compound	method	remark	result
amorphous Co91Nb7Zr2	r2SCAN	a learned potential made the glass	isochoric specific heat capacity from harmonic phonons at 500 K 0.391 J/g·K; isochoric specific heat capacity from harmonic phonons at 600 K 0.395 J/g·K
amorphous Ta40W40Si10C10	r2SCAN	a learned potential made the glass	isochoric specific heat capacity from harmonic phonons at 100 K 0.102 J/g·K; isochoric specific heat capacity from harmonic phonons at 150 K 0.125 J/g·K; isochoric specific heat capacity from harmonic phonons at 200 K 0.138 J/g·K; isochoric specific heat capacity from harmonic phonons at 250 K 0.145 J/g·K; isochoric specific heat capacity from harmonic phonons at 300 K 0.151 J/g·K; isochoric specific heat capacity from harmonic phonons at 400 K 0.157 J/g·K
amorphous Ge0.12Si0.15Te0.38Se0.35	r²SCAN+rVV10	a learned potential made the glass	isochoric specific heat capacity from harmonic phonons at 500 K 0.273 J/g·K; isochoric specific heat capacity from harmonic phonons at 600 K 0.275 J/g·K
amorphous Ta0.5Bi0.34Ti0.16O2.08	r²SCAN+rVV10	a learned potential made the glass	isochoric specific heat capacity from harmonic phonons at 500 K 0.339 J/g·K; isochoric specific heat capacity from harmonic phonons at 600 K 0.350 J/g·K